First-principles data

## gas-phase ligand exchange Ti(N(CH3)2)3Cp + BH3 → TiH(N(CH3)2)2Cp + BH2N(CH3)2
transition-state theory with Eckart tunneling on ωB97M-V//ωB97X-D3(BJ) results
remark: not checked against measurements; in ωB97M-V at 300 °C it's limited by collisions, so only an upper bound; overstated, as the saddle lies below the reactants
log10 of the per-collision reaction probability at 100 °C in the high-pressure limit: 0.0
log10 of the per-collision reaction probability at 200 °C in the high-pressure limit: 0.0
log10 of the per-collision reaction probability at 300 °C in the high-pressure limit: 0.0
log10 of the per-collision reaction probability at 400 °C in the high-pressure limit: 0.0

## In-Ga-O in the amorphous phase (In:Ga at. ratio 1:5), Ga atom (neighbours O at 1.89, 1.92, 2.01 and 2.08 Å; H at 1.53 Å; nearest metal Ga at 2.77 Å; 1.53 Å from the defect) at an O vacancy holding two H (charge 0; as two H on metals; the missing O was bonded to 3 Ga; nearest metals Ga at 2.0 Å, Ga at 2.0 Å, Ga at 2.5 Å, Ga at 3.2 Å and Ga at 3.6 Å)
r2SCAN meta-GGA results
remark: such values missed their lab check; a learned potential made the glass
C_Q (e²qQ/h) of ⁷¹Ga: -34.2 MHz
asymmetry ηQ of the quadrupole coupling tensor: 0.22

## wz-GaN:Ca,Hf with 25% Ca and 25% Hf as percentages of all cation sites, stress-free, Ga24Ca12Hf12N48 SQS supercell, one configuration, monodomain
r2SCAN meta-GGA results
remark: not checked against measurements
C11: 214 GPa
C12: 121 GPa
C13: 108 GPa
C33: 163 GPa
C44: 64 GPa

## 4H-SiC (P63mc), interstitial N, 4H polytype, charge -1, atom: Si with 1 N at 1.63 Å and 3 C at 1.85 to 1.88 Å, 1.6 Å from the defect
r2SCAN meta-GGA results
ground-state Bader charge of Si: 2.81 e
shift in the QTAIM atomic charge of Si from its value in the defect-free crystal: 0.08 e